DFT results

zincblende indium phosphide, sulfur–beryllium complex (S_P–Be_In), defect charge of 0; DFT (r2SCAN); Bader charge of P (mean over 3 atoms 2.8 Å from the defect's centre) -1.06 e; Bader charge of In (mean over 3 atoms 3.3 Å from the defect's centre) 0.88 e; Bader charge of In (mean over 5 atoms 4.2 Å from the defect's centre) 0.82 e; Bader charge of In (mean over 3 atoms 5.0 Å from the defect's centre) 0.82 e; Bader charge of P (mean over 2 atoms 5.4 Å from the defect's centre) -0.82 e
cubic cadmium telluride, phosphorus–chlorine complex (P_Te–Cl_Te), charge 0, atom: P with 4 Cd at 2.47 to 2.53 Å, part of the defect; DFT (r2SCAN); Bader charge of P (ground state) -0.77 e
α-cristobalite SiO2(101) with 4.9 single silanols per nm², P atom (in a molecule with no bond to the surface; bonded to 4 O) of intact adsorbed PO(OMe)3, coverage 0.61 per nm²; r2SCAN on r2SCAN+rVV10 geometries; Bader charge of P (ground state) 3.74 e; Bader charge of P (with the core hole, counting its charge) 3.52 e; adsorbate's gain of Bader electrons with the core hole (which overstates the charge transfer) 0.07
zincblende gallium phosphide, silicon–cadmium complex (Si_Ga–Cd_Ga), defect charge of 0; DFT (r2SCAN); Bader charge of P (one atom 1.4 Å from the defect's centre) -1.08 e; Bader charge of P (mean over 2 atoms 3.0 Å from the defect's centre) -1.03 e; Bader charge of P (mean over 2 atoms 3.2 Å from the defect's centre) -0.80 e; Bader charge of Ga (mean over 2 atoms 3.3 Å from the defect's centre) 0.80 e; Bader charge of Ga (mean over 2 atoms 3.4 Å from the defect's centre) 0.80 e; Bader charge of P (one atom 4.0 Å from the defect's centre) -1.04 e